{"compound": "InTi2S", "space_group": "R-3m", "system": "Hf(Ti), on 1 of 14 sublattice sites", "method": "PET-OMat-S (machine-learned potential)", "ΔE_sub [eV]": 0.11}
{"compound": "Hf2BaO5", "space_group": "C2/m", "system": "Pb(Ba) (12-fold site), on 1 of 6 sublattice sites", "method": "DFT-PBEsol", "ΔE_sub [eV]": 4.34}
{"compound": "ZnHg2Te3", "space_group": "I-4m2", "system": "P(Te) (next to 4 Hg), on 1 of 15 sublattice sites", "method": "DFT-PBEsol", "ΔE_sub [eV]": 0.90}
{"compound": "Sn5Ge7", "space_group": "P3", "system": "Mn(Sn) (next to 1 Ge and 3 Sn), on 1 of 15 sublattice sites", "method": "revTPSS", "remark": "doubtful: it includes the strain energy of another functional's geometry", "ΔE_sub [eV]": 1.59}
{"compound": "TiZr2CN2", "space_group": "P3m1", "system": "Ta(Zr) (next to 3 C and 3 N), on 1 of 8 sublattice sites", "method": "optB88-vdW", "remark": "doubtful: it includes the strain energy of another functional's geometry", "ΔE_sub [eV]": 1.05}
{"compound": "Ga2Ca2O5", "space_group": "Ima2", "system": "Pb(Ca), on 1 of 8 sublattice sites", "method": "DFT-PBEsol", "ΔE_sub [eV]": 4.60}
{"compound": "AgCu7", "space_group": "Cmmm", "system": "Au substituting for Ag, 1 in 4", "method": "PET-MAD-S 1.6 (machine-learned potential)", "ΔE_sub [eV]": -0.46}
{"compound": "HfSeTe", "space_group": "P3m1", "system": "Br(Se) (site 1 of 4), on 1 of 16 sublattice sites", "method": "BEEF-vdW", "ΔE_sub [eV]": 0.13}
{"compound": "In8Co", "space_group": "P31m", "system": "Pb(In) (next to 9 In), on 1 of 24 sublattice sites", "method": "DFT-HSE06", "ΔE_sub [eV]": 0.12}
{"compound": "SrBa2O3", "space_group": "Fddd", "system": "S(O) (site 1 of 2), on 1 of 12 sublattice sites", "method": "DFT-HSE06", "remark": "doubtful: it includes the strain energy of another functional's geometry", "ΔE_sub [eV]": 1.33}
{"compound": "Te2As2S", "system": "Sb(Te) (site 1 of 2) in a sheet, on 1 of 12 sublattice sites", "method": "DFT-PBEsol", "ΔE_sub [eV]": 0.54}
{"compound": "In2Cs4S5", "space_group": "P-1", "system": "Ba(Cs) (3-fold site), on 1 of 16 sublattice sites", "method": "MACE-MPA-0 (machine-learned potential)", "ΔE_sub [eV]": -1.04}
{"compound": "stannite-type SnZnCu2Se4", "system": "Ge(Se), on 1 of 16 sublattice sites", "method": "DFT (LDA)", "remark": "doubtful: it includes the strain energy of another functional's geometry", "ΔE_sub [eV]": 1.87}
{"compound": "A15 V3Pd", "space_group": "Pm-3n", "system": "Fe substituting for Pd, 1 in 8", "method": "DFT-r2SCAN", "ΔE_sub [eV]": 0.12}
{"compound": "Ca2Ru3CoB4", "space_group": "P-4m2", "system": "C substituting for B (next to 4 Ru), 1 in 16", "method": "optB88-vdW", "remark": "doubtful: it includes the strain energy of another functional's geometry", "ΔE_sub [eV]": 0.74}
{"compound": "BaHfP2O8", "space_group": "C2/m", "system": "As substituting for P, 1 in 6", "method": "MS-B86bl", "remark": "doubtful: it includes the strain energy of another functional's geometry", "ΔE_sub [eV]": 4.13}
{"compound": "Ru4Rh5", "space_group": "I4/mmm", "system": "Fe substituting for Rh (next to 8 Rh and 4 Ru), 1 in 15", "method": "MACE-MPA-0 (machine-learned potential)", "ΔE_sub [eV]": 0.16}
{"compound": "Sc2CaO4", "space_group": "I41/amd", "system": "Se(O), on 1 of 16 sublattice sites", "method": "vdW-DF2", "remark": "doubtful: it includes the strain energy of another functional's geometry", "ΔE_sub [eV]": 4.49}
{"compound": "SnTi2", "space_group": "P63/mmc", "system": "Al(Sn), on 1 of 12 sublattice sites", "method": "DFT-PBEsol", "remark": "doubtful", "ΔE_sub [eV]": 0.23}
{"compound": "beta-Nb2C", "system": "Hf(Nb), on 1 of 18 sublattice sites", "method": "DFT (LDA)", "remark": "doubtful: it includes the strain energy of another functional's geometry", "ΔE_sub [eV]": 0.02}
{"compound": "bridgmanite (MgSiO3)", "space_group": "Pnma", "system": "As substituting for O (4-fold site), 1 in 24", "method": "DFT-PBEsol", "ΔE_sub [eV]": 10.70}
{"compound": "chalcopyrite GaCuS2", "space_group": "I-42d", "system": "Be(Cu), on 1 of 8 sublattice sites", "method": "r2SCAN+rVV10", "ΔE_sub [eV]": 0.58}
{"compound": "CsPbInCl6", "space_group": "P312", "system": "Sn substituting for Pb, 1 in 6", "method": "vdW-DF3-opt2", "remark": "doubtful: it includes the strain energy of another functional's geometry", "ΔE_sub [eV]": 0.41}
{"compound": "Zn11Yb", "space_group": "I41/amd", "system": "Ga(Zn) (site 1 of 3), on 1 of 22 sublattice sites", "method": "r2SCAN+D4", "remark": "doubtful: it includes the strain energy of another functional's geometry", "ΔE_sub [eV]": 0.23}